Calculated properties

Crystal & Space group & Case & Theory & Remark & Result \\
\hline
ZrTi2SnS8 (zirconium titanium tin sulfide) & P2/m & Ga_Sn, 1 of 4 replaced & PET-OMat-S+D3(BJ) (machine-learned potential) & - & substitutional energy 0.15 eV \\
Cu-Al compound Cu2Al & - & (10-10)-oriented slab, t_film ≈ 11 Å, surface ∥ parent {211}_cubic & HSE06 hybrid DFT & - & density of states within about 0.2 eV of the Fermi energy 0.269 states/eV per atom \\
HfMnSi & Pnma & As substituting for Si, 12.5% As & DFT (PBEsol) & - & unit cell dimension a 6.451 Å; unit cell dimension b 3.632 Å; c lattice constant 7.509 Å; average nearest-neighbor distance at the 9-coordinate dopant site 2.594 Å; volume change per atom 0.414 % \\
CdO (cadmium oxide) & Fm-3m & O_i^×, 32-atom supercell & r2SCAN meta-GGA & doubtful: the average over energy may be far from the value at the Fermi level itself, and can even change the other way & density of states within about 0.4 eV of the Fermi energy 0.166 states/eV per atom \\
CrTiHfN3 (chromium titanium hafnium nitride) & P3m1 & v_Hf^×, 24-atom supercell & vdW-DF2 & not the ground state & density of states within about 0.4 eV of the Fermi energy 0.308 states/eV per atom; spin polarization near EF -9.22 %; maximum spin magnetic moment on a single atom 2.549 μB \\
MnCoAlB2 & Amm2 & (010) surface, 5.8 Å film & HSEsol & - & density of states within about 0.2 eV of the Fermi energy 0.336 states/eV per atom \\
SrCa2V2O8 (strontium calcium vanadium oxide) & C2/m & - & r2SCAN meta-GGA & doubtful: two programs disagree under PBEsol & harmonic mean of the directional hole effective masses 2.242 m_0 \\
KCrS2 (potassium chromium sulfide) & P-3m1 & (11-20) surface plane, 7.2 Å thick layer & HSEsol & - & valence band maximum below the vacuum level 4.31 eV \\